BL FeSe | r²SCAN+rVV10 | interfacial normal stiffness: 50.9 GPa/nm | k_s: 21.8 GPa/nm | vertical separation Δz from the lower layer's top atom to the upper layer's bottom atom: 2.689 Å